Task: estimate the DFT-r2SCAN result for a Hf–N defect pair (Hf(La)–N(O)) in A-La2O3 (charge +3, at a 4-fold site of O, C1 symmetry, atom: the defect's N, with 1 O, 1 Hf and 3 La as neighbours).
Answer: single-atom (Einstein) wavenumber (stiffest axis, with all other atoms held) 814 cm-1, single-atom (Einstein) wavenumber (middle axis, with all other atoms held) 386 cm-1 and single-atom (Einstein) wavenumber (softest axis, with all other atoms held) 290 cm-1

Task: estimate the r²SCAN on r²SCAN+rVV10 geometries result for a surface O atom (bonded to Hf, and to Si of the adsorbate; accepting an H bond from O; 0.1 Å above the adsorbate-free surface's top heavy atom) beside reacted SiMe2Cl2 (split into C2H6ClSi (on Hf and O) and Cl (on Hf)) on monoclinic HfO2(-111) hydroxylated to 2.3 bridged and 2.3 terminal OH groups/nm² (coverage = 0.76/nm2) (remark: other products may be lower).
Answer: Bader charge of O (ground state) -1.50 e and Bader charge of O (with the core hole, counting its charge) -0.87 e